r2SCAN+rVV10 predicts that an adsorbed Pb monomer on fully F-capped Si(111) (one F per topmost Si) (remark: an idealized termination) has a nearest-neighbor F distance at the saddle point of the minimum-barrier hop of 2.50 angstrom, a height above the topmost atom of the clean surface at the saddle point of the lowest-barrier hop of 1.00 angstrom and an adatom spin moment magnitude (Hirshfeld) at the lowest-barrier hopping saddle point of 0.00 Bohr magnetons.